Simulation summary

## RuPtNi2Al4 [P4/mmm], Au substituting for Ni (site 1 of 2), 1 in 8
r2SCAN results
length of lattice vector a: 4.181 Å
cell length c: 5.940 Å
mean dopant–neighbour distance over the 8 closest atoms: 2.602 Å
relative change in volume per atom: 2.178 %

## HfGa2-type TiAl₂, cobalt on the aluminum site (next to 8 Al and 4 Ti), 1-in-16 replacement
r2SCAN results
length of lattice vector a: 3.925 Å
cell length c: 24.00 Å
mean dopant–neighbour distance over the 12 closest atoms: 2.741 Å
relative change in volume per atom: -1.888 %

## litharge (PbO), nickel on the lead site, 1-in-16 replacement
r²SCAN+rVV10 results
length of lattice vector a: 3.954 Å
cell length c: 5.020 Å
mean dopant–neighbour distance over the 4 closest atoms: 1.871 Å
relative change in volume per atom: -1.322 %

## B1 YN, ruthenium on the yttrium site, 1-in-16 replacement
r2SCAN results
length of lattice vector a: 4.851 Å
mean dopant–neighbour distance over the 6 closest atoms: 2.376 Å
relative change in volume per atom: -2.744 %

## Ag₃PS₄ [Pmn2₁, #31], rhodium on the phosphorus site, 1-in-4 replacement
HSE06 results
length of lattice vector a: 7.809 Å
cell length b: 6.884 Å
cell length c: 6.592 Å
mean dopant–neighbour distance over the 4 closest atoms: 2.192 Å
relative change in volume per atom: 0.720 %

## CuAl₂Ru₂ [P4/m, #83]
r2SCAN results
length of lattice vector a: 6.563 Å
cell length c: 3.055 Å
ρ_calc: 8.067 g cm⁻³
average nearest-neighbour interatomic distance: 2.535 Å
mean nearest-neighbour (NN) distance of copper for a coordination number of 14: 2.761 Å

## NiB₄ [R3̄m, #166], phosphorus on the boron site (7-fold site), 1-in-52 replacement
r2SCAN results
length of lattice vector a: 2.925 Å
cell length c: 14.96 Å
mean dopant–neighbour distance over the 7 closest atoms: 2.096 Å
relative change in volume per atom: 1.640 %

## Ba₂OTe [P4/nmm, #129], bromine on the oxygen site, 1-in-8 replacement
r2SCAN results
length of lattice vector a: 5.120 Å
cell length c: 10.19 Å
mean dopant–neighbour distance over the 5 closest atoms: 3.081 Å
relative change in volume per atom: 3.364 %

## V₅Ga₂C₃ [R3̄m, #166]
r2SCAN results
length of lattice vector a: 2.921 Å
cell length c: 45.52 Å

## NiTa2S6 [C2/m]
r²SCAN+D3(BJ) results
length of lattice vector a: 11.87 Å
cell length b: 3.278 Å
cell length c: 9.859 Å
ρ_calc: 5.989 g cm⁻³
average nearest-neighbour interatomic distance: 2.316 Å
angle between the a and c axes of the conventional cell: 117.6 deg

## CaRhN [P4₂/mmc, #131], iridium on the rhodium site, 1-in-8 replacement
r2SCAN results
length of lattice vector a: 3.730 Å
cell length c: 7.004 Å
mean dopant–neighbour distance over the 2 closest atoms: 1.838 Å
relative change in volume per atom: 0.327 %

## Zr₂O [P3̄m1, #164]
r2SCAN results
length of lattice vector a: 3.276 Å
cell length c: 5.199 Å
ρ_calc: 6.822 g cm⁻³
average nearest-neighbour interatomic distance: 2.321 Å
mean nearest-neighbour (NN) distance of zirconium for a coordination number of 3: 2.321 Å

## PtZnIn [F-43m]
r2SCAN results
length of lattice vector a: 6.173 Å
ρ_calc: 10.60 g cm⁻³
average nearest-neighbour interatomic distance: 2.673 Å
minimum distance between any two atoms: 2.673 Å

## Pt₃Pd₇ [P1̄, #2]
r2SCAN results
length of lattice vector a: 3.926 Å
cell length b: 5.522 Å
cell length c: 7.317 Å

## Sn4GeSe10 [P-3m1], Pb substituting for Sn (site 2 of 2), 1 in 12
r²SCAN+D3(BJ) results
length of lattice vector a: 3.790 Å
cell length c: 30.95 Å
mean dopant–neighbour distance over the 6 closest atoms: 2.784 Å
relative change in volume per atom: 0.295 %

## Sc₃PdO [Cmcm, #63], sulfur on the oxygen site, 1-in-6 replacement
r2SCAN results
length of lattice vector a: 3.372 Å
cell length b: 11.54 Å
cell length c: 8.797 Å
mean dopant–neighbour distance over the 6 closest atoms: 2.470 Å
relative change in volume per atom: 3.528 %

## CaYAgCu [F-43m], Zn substituting for Ag, 1 in 8
r2SCAN results
length of lattice vector a: 7.121 Å
mean dopant–neighbour distance over the 8 closest atoms: 3.061 Å
relative change in volume per atom: -0.261 %

## Zr₃Ta₅C₈ [C2/m, #12]
r2SCAN results
length of lattice vector a: 5.563 Å
cell length b: 3.212 Å
cell length c: 21.14 Å

## NbVO₅ [P2₁/m, #11]
HSE06 results
length of lattice vector a: 4.078 Å
cell length b: 3.690 Å
cell length c: 12.20 Å
ρ_calc: 4.050 g cm⁻³
average nearest-neighbour interatomic distance: 1.747 Å
angle between the a and c axes of the conventional cell: 90.54 deg

## Ti₂Sn₃Se₁₀ [P1̄, #2], germanium on the tin site (site 2 of 2), 1-in-6 replacement
rVV10 results
length of lattice vector a: 3.754 Å
cell length b: 9.031 Å
cell length c: 11.86 Å
mean dopant–neighbour distance over the 6 closest atoms: 2.714 Å
relative change in volume per atom: -1.327 %

## rhombohedral BaTiO₃ [R3m, #160], magnesium on the barium site, 1-in-9 replacement
r2SCAN results
length of lattice vector a: 5.653 Å
cell length c: 6.991 Å
relative change in volume per atom: -0.961 %

## trigonal K₂GeF₆
PBEsol results
length of lattice vector a: 5.629 Å
cell length c: 4.645 Å
ρ_calc: 3.450 g cm⁻³
average nearest-neighbour interatomic distance: 2.046 Å
mean nearest-neighbour (NN) distance of potassium for a coordination number of 12: 2.872 Å
measured: a = 5.63, c = 4.66 Å (J1_13 type), density 3.32 g/cm³

## Po₃Bi₂ [R3̄m, #166]
r²SCAN+D3(BJ) results
length of lattice vector a: 4.500 Å
cell length c: 31.40 Å
ρ_calc: 9.452 g cm⁻³
average nearest-neighbour interatomic distance: 3.187 Å
avg. interlayer spacing: 10.47 Å

## Ti₄N₃ [R3̄m, #166], oxygen on the nitrogen site (site 2 of 2), 1-in-12 replacement
r2SCAN results
length of lattice vector a: 2.993 Å
cell length c: 28.90 Å
mean dopant–neighbour distance over the 6 closest atoms: 2.140 Å
relative change in volume per atom: 0.035 %

## Nb₃W₂Mo₄ [P3̄m1, #164], vanadium on the molybdenum site (next to 4 Nb and 4 W), 1-in-16 replacement
r2SCAN results
length of lattice vector a: 4.510 Å
cell length c: 8.321 Å
mean dopant–neighbour distance over the 8 closest atoms: 2.743 Å
relative change in volume per atom: -0.397 %

## CsRbMg₂Bi₂ [P4mm, #99], lithium on the magnesium site, 1-in-8 replacement
r2SCAN results
length of lattice vector a: 4.996 Å
cell length c: 9.014 Å
mean dopant–neighbour distance over the 4 closest atoms: 3.022 Å
relative change in volume per atom: -0.153 %

## VCoPtPd [I4̄m2, #119]
r2SCAN results
remark: doubtful
length of lattice vector a: 3.802 Å
cell length c: 7.595 Å

## HgSnS [P2₁/m, #11]
PBEsol results
length of lattice vector a: 6.297 Å
cell length b: 3.967 Å
cell length c: 6.832 Å
ρ_calc: 7.474 g cm⁻³
average nearest-neighbour interatomic distance: 2.741 Å
angle between the a and c axes of the conventional cell: 113.8 deg

## YHf2N3 [C2/m]
r2SCAN results
length of lattice vector a: 5.677 Å
cell length b: 9.836 Å
cell length c: 3.260 Å

## Ta2Nb3Ru5 [P2/m]
r2SCAN results
length of lattice vector a: 6.925 Å
cell length b: 3.075 Å
cell length c: 7.455 Å

## FrAu₂As [P2₁/m, #11]
PBEsol results
length of lattice vector a: 4.730 Å
cell length b: 7.579 Å
cell length c: 7.747 Å

## As2Se3 [C2/m], B substituting for As (6-fold site), 1 in 12
r²SCAN+rVV10 results
length of lattice vector a: 13.63 Å
cell length b: 3.717 Å
cell length c: 9.571 Å
mean dopant–neighbour distance over the 6 closest atoms: 2.523 Å
relative change in volume per atom: 0.115 %